r2SCAN+rVV10 gives the reaction O-[C5H13O2Si]* + MoO2Cl2 → O-MoO2Cl* + [C5H13O2Si]Cl at a full inhibitor layer of trimethoxy(propyl)silane (bound by Si(nPr)(OMe)3 + H* → SiC5H13O2* + CH4O; 2.0 per nm²) on amorphous WO<sub>3</sub> with 4.1 × 10¹⁴ OH/cm² (model of W native oxide) (cell footprint 1.46 nm²) (remark: not checked against measurements; an unconfirmed saddle; one patch of a glass that a learned potential made) an energy of the transition state with respect to the separated reactants of 0.96 eV and an activation energy E<sub>a</sub> referenced to the adsorbed state of 1.68 eV.

transition-state theory on rev-vdW-DF2//r2SCAN+rVV10 gives the reaction InMe3 → InMe2* + Me* (InMe3 = trimethylindium) at a full inhibitor layer of aniline (bound by aniline → C6H6N* + ½ H2; 4.5 per nm²) on clean (100) surface of TiN (1.78 nm² supercell, gas pressure 10 Pa) (remark: not checked against measurements; a higher saddle may lie on the way; no saddle was found; the product can fall back, so it assumes a further step that takes 1 s; the products lie above the transition state; with estimated vibrations) a log10(net TOF / s⁻¹) at 150 °C, without competing reactions of -37.9, a log10(net TOF / s⁻¹) at 250 °C, without competing reactions of -33.4 and a log10(net TOF / s⁻¹) at 350 °C, without competing reactions of -30.3.

transition-state theory on optB88-vdW//r2SCAN+rVV10 predicts that the reaction [C11H26NSi]* + Hf(NMe2)4 → NMe2* + [C11H26NSi]Hf(NMe2)3* (Hf(NMe2)4 = tetrakis(dimethylamido)hafnium) at a full inhibitor layer of (dimethylamino)dimethyl(octyl)silane (bound by SiMe2(nOct)(NMe2) → SiC12H28N* + ½ H2; 1.9 per nm²), less one molecule per cell, on clean Ru(0001) surface (1.57 nm² supercell, gas pressure 10 Pa) (remark: not checked against measurements; from a constrained structure, not a true saddle; the reference layer relaxed to a lower form; with estimated vibrations) has a log10 k<sub>fwd</sub> (k<sub>fwd</sub> in s⁻¹, adsorbed reactant) at 250 °C of -16.4.

r2SCAN+rVV10 predicts that the reaction Ru(tmm)(CO)3 → Ru(tmm)(CO)2* + CO (Ru(tmm)(CO)3 = tricarbonyl(trimethylenemethane)ruthenium) at a full inhibitor layer of (dimethylamino)dimethyl(octyl)silane (bound by SiMe2(nOct)(NMe2) + H* → SiC10H23* + C2H7N; 2.8 per nm²), less one molecule per cell, on a-SiO<sub>2</sub> with a surface OH coverage of 4.1 per nm² (cell footprint 1.45 nm²) (remark: not checked against measurements; an unconfirmed saddle; one patch of a glass that a learned potential made; the reference layer relaxed to a lower form; the slab has a lower form) has an energy of the transition state with respect to the separated reactants of 1.22 eV, an activation energy E<sub>a</sub> referenced to the adsorbed state of 1.92 eV and a shift of the transition-state energy by the inhibitor, inhibited less uninhibited surface, each at its best site of 0.18 eV.

transition-state theory on rev-vdW-DF2//r2SCAN+rVV10 predicts that MoCl5 adsorbed on a full inhibitor layer of (3-aminopropyl)triethoxysilane (bound by APTES → SiC7H18NO2* + C2H5O*; 1.3 per nm²), less one molecule per cell, on clean W(110) surface (cell footprint 1.48 nm²) (remark: not checked against measurements; its electronic state is in doubt; with estimated vibrations) has an activation energy of non-dissociative desorption at 400 °C (Arrhenius) of 6.47 eV, a log10 of the first-order rate constant for molecular desorption in s⁻¹ at 250 °C of -43.7, a log10 of the first-order rate constant for molecular desorption in s⁻¹ at 400 °C of -29.7 and a log10 of the first-order rate constant for molecular desorption in s⁻¹ at 550 °C of -20.9.

r2SCAN+rVV10 gives the reaction HfCp(NMe2)3 → C11H22HfN3* + H* (by C-H scission; HfCp(NMe2)3 = (cyclopentadienyl)tris(dimethylamido)hafnium) at a full inhibitor layer of thiophene (bound by thiophene → C4H3S* + ½ H2; 4.7 per nm²) on clean Cu(111) surface (cell footprint 1.48 nm²) (remark: not checked against measurements) an energy of the transition state with respect to the separated reactants of 1.38 eV, an activation energy E<sub>a</sub> referenced to the adsorbed state of 2.08 eV and a shift of the transition-state energy by the inhibitor, inhibited less uninhibited surface, each at its best site of 2.02 eV.

transition-state theory on r2SCAN+rVV10 gives tris(methylcyclopentadienyl)yttrium adsorbed on a full inhibitor layer of butanethiol (bound by BuSH + OH* → C4H9S* + H2O; 3.3 per nm²), less one molecule per cell, on amorphous HfO2 with 6.7 OH per nm² (1.19 nm² cell, gas at 10 Pa) (remark: not checked against measurements; one patch of a glass that a learned potential made; with estimated vibrations) a log10 of the equilibrium fractional coverage by the intact molecule at 250 °C, ignoring reactions of -2.1.

transition-state theory on rev-vdW-DF2//r2SCAN+rVV10 gives the reaction [C2H4S2]H* + Ru(EtCp)2 → [C2H4S2]Ru(EtCp)* + EtCpH (Ru(EtCp)2 = bis(ethylcyclopentadienyl)ruthenium) at a full inhibitor layer of 1,2-ethanedithiol (bound by ethanedithiol + NH2* → C2H5S2* + NH3; 3.4 per nm²) on NH<sub>2</sub>/NH-terminated amorphous Si<sub>3</sub>N<sub>4</sub> (4.3 NH<sub>2</sub>/nm², 4.3 NH/nm²) (1.16 nm² supercell, gas pressure 10 Pa) (remark: not checked against measurements; crowded by its periodic images; its edge-sharing tetrahedra may be unusually reactive; one patch of a glass that a learned potential made; the reference layer relaxed to a lower form; the slab has a lower form; with estimated vibrations) a log10(net TOF / s⁻¹) at 150 °C, without competing reactions of -11.7, a log10(net TOF / s⁻¹) at 250 °C, without competing reactions of -9.6 and a log10(net TOF / s⁻¹) at 350 °C, without competing reactions of -8.1.